First-principles data

1. PdGaSn (F-43m): r2SCAN meta-GGA shear modulus G 24 GPa, E-modulus 67 GPa
2. tetragonal CaCrMg₃₀O₃₂ (P4/mmm): r2SCAN+U shear modulus G 123 GPa, E-modulus 295 GPa